* bare Mo(110), surface Mo atom (bonded to H and 10 Mo, and to Si of the adsorbate; level with the adsorbate-free surface's top heavy atom; one of 4 alike) beside the adsorbed product of the step Si2H6 → SiH3* + SiH3*, coverage 0.89 per nm²: RPBE ΔSCF on r2SCAN+rVV10 geometries (remark: its lab check passed, but had no case like this; the product may have lower forms) Mo 3d5/2 binding energy (referenced to the Fermi level, calibrated to one measured line) 227.66 eV, Mo 3d5/2 CLS relative to the substrate component -0.24 eV